Computed values

Within PBEsol, Al3PAsSb in C222 is found to have a bulk modulus B of 69 GPa.

Within PBEsol, Sc2Li2Se3Te in C2 is found to have a bulk modulus B of 30 GPa.

Within r²SCAN, InScSe3 in P2_1/m is found to have a bulk modulus B of 29 GPa.

Y2Pt2In in Immm was studied in HSE06, where its bulk modulus B equals 112 GPa.

Within PBEsol, Cu2ZrS3 in C2/m is found to have a bulk modulus B of 61 GPa.

Within PBEsol, NbTaHf2C4 in Cmmm is found to have a bulk modulus B of 290 GPa.

Within PBEsol, Sr2N2Cl in C2/c is found to have a bulk modulus B of 49 GPa.

ScGe2TaO6 in Amm2 was studied in PBEsol, where its bulk modulus B equals 110 GPa.

Within HSE06, Ru2CoAl3 in P4/mmm is found to have a bulk modulus B of 214 GPa.

Within PET-OMat-S (machine-learned potential), Mg2Na2SbAs in P4mm (superlattice, 1/1 stacking) is found to have a bulk modulus B of 30 GPa.

Within PBEsol, RbLi2Sb in R-3m is found to have a bulk modulus B of 18 GPa.

Bi3InAg4Sb4 in Pm was studied in PBEsol, where its bulk modulus B equals 74 GPa.

Within PET-MAD-S 1.6 (machine-learned potential), VTiC in I-42d is found to have a bulk modulus B of 209 GPa.

Mg2CdZn2S5 in I-4m2 was studied in LDA, where its bulk modulus B equals 70 GPa.

Within PBEsol, Zn2SnTeSe3 in Cm is found to have a bulk modulus B of 41 GPa.

Within Stillinger-Weber (force field), Hg6S5Se in P3m1 is found to have a bulk modulus B of 65 GPa.

Within r²SCAN, Cu2AgSbS4 in I-42m is found to have a bulk modulus B of 70 GPa.

Within PBEsol, AuNa4RbP2 in R-3m is found to have a bulk modulus B of 21 GPa.

Within r²SCAN, InLi5F8 in I-4m2 is found to have a bulk modulus B of 84 GPa.

Sn2Cd2P3Sb in C2 was studied in PBEsol, where its bulk modulus B equals 57 GPa.

Within PET-OMAD-S (machine-learned potential), HfWGe2Si2 in P4mm is found to have a bulk modulus B of 158 GPa.

Within rVV10, Al2SeS in P2/m is found to have a bulk modulus B of 33 GPa.

Cu10PtCo in C2/m was studied in EAM (force field), where its bulk modulus B equals 125 GPa.

ScIrSn in F-43m was studied in PET-OMAD-S (machine-learned potential), where its bulk modulus B equals 121 GPa.